Simulation summary

Q: What does DFT-r2SCAN give for a Ga atom (bonded to 4 O; to 5 O without the defect; 3.76 Å from the defect) at an O vacancy (charge +2; the missing O was bonded to 3 Ga; nearest metals Ga at 1.9 Å, Ga at 1.9 Å, Ga at 2.0 Å, Ga at 3.1 Å and Ga at 3.2 Å) in non-crystalline Ga₂O₃ (remark: not checked against measurements; a learned potential made the glass; without the cell's charged background, about 0.2 eV higher per unit of positive charge; with the core hole its sign may differ)?
A: The ΔEB(Ga 1s, initial state) with respect to the pristine-film Ga average is -0.01 eV and the ΔEB(Ga 1s, initial state) with respect to the same site in the defect-free cell is 0.12 eV.

Q: What does r²SCAN+rVV10 on rev-vdW-DF2 geometries give for an ordered monolayer of the alcohol C4H10O (R-OH → RO* + H*, R = butyl, H* on a surface anion) on clean wurtzite ZnO(10-10) slab (grafting density 4.47 molecules/nm², 3 per simulation cell) (remark: this kind of calculation missed its lab check; such changes were mostly too negative; protons moved, so the layer isn't quite the equation's product)?
A: The ΔΦ (vacuum level shift, no band bending) is -1.18 eV.

Task: estimate the DFT-PBEsol result for the band of the rock of CH3 bonded to Si (mixed with the antisymmetric Si-C stretch of CH3 bonded to Si; the 2nd highest in wavenumber of 3 such; 2 modes per cell) at the reacting site after the step SiMe3(NMe2) → SiMe3* + NMe2* on bare α-quartz SiO₂(0001) surface, dangling bonds closed by siloxane bridges (cell area 1.4 nm²) (remark: not checked against measurements; the product may have lower forms).
Answer: surface-normal component of the infrared intensity per cell 2.1 km/mol

Q: What does HSE06 on r²SCAN geometries give for Zn₂SnO₄ (P₄₁₂₂) with 12.5% of the Sn sites occupied by Ce (1.5×10²¹ cm⁻³) (neutral dopants in a periodic supercell, undoped r2SCAN lattice parameters, without SOC) (remark: not checked against measurements)?
A: The free carriers per dopant in the host bands is 0.00, the computed EC − EV of the undoped host is 3.226 eV and the computed energy gap between the highest occupied and lowest unoccupied bands of the doped cell on the k-point mesh is 3.381 eV.

Q: What does r²SCAN+rVV10 give for a short-circuited MoSi₂(110)/wurtzite ZnO(0001)/MoSi₂(110) capacitor (8 cation planes thick, tetragonal MoSi2 strained to fit the film, abrupt single-domain model, planes counted from the interface that the polarization points away from) (remark: not checked against measurements; the electrode is strained by up to 5.6%)?
A: The local cation–anion polar displacement normal to the interface at cation plane 1 is 0.66 angstrom, the local cation–anion polar displacement normal to the interface at cation plane 2 is 0.65 angstrom, the local cation–anion polar displacement normal to the interface at cation plane 3 is 0.65 angstrom, the local cation–anion polar displacement normal to the interface at cation plane 4 is 0.65 angstrom, the local cation–anion polar displacement normal to the interface at cation plane 5 is 0.64 angstrom and the local cation–anion polar displacement normal to the interface at cation plane 6 is 0.64 angstrom.

Q: What does DFT-r2SCAN give for diffusion of the pair of substitutional Cu and a vacancy on Al sites along the Σ3 (112)[1-10] symmetric tilt grain boundary in L12 Al3Sc (remark: not checked against measurements)?
A: The defect segregation energy with respect to bulk Al₃Sc (negative = bound) is -0.47 eV.

Q: What does r²SCAN+rVV10 give for the etch step (*N)2SiF2 + HF(g) + NH3(g) → (*N)SiF3 + *NH + NH3(g) (HF breaking the Si-N back bond, with NH3 as the proton's relay; once the site has reacted with 1 HF; the site also has a dative bond to *NH2) on β-Si₃N₄(0001) (F: 6.0 nm⁻², NH: 6.0 nm⁻²) (1.50 nm² surface cell) (remark: one edge is a state of the slab's back)?
A: The energy of the highest occupied state of the initial slab, referenced to vacuum is -6.47 eV and the lowest unoccupied level of the slab relative to the vacuum level before reaction is -1.90 eV.

Task: estimate the r²SCAN+rVV10//rev-vdW-DF2 result for HCOOH* dissociation to HCOO* and H* on the Ru(0001) surface at a Cp precoverage of 1.3 nm⁻² (surface cell area 1.59 nm²) (remark: not checked against measurements).
Answer: ΔE_rxn (species adsorbed separately) -1.39 eV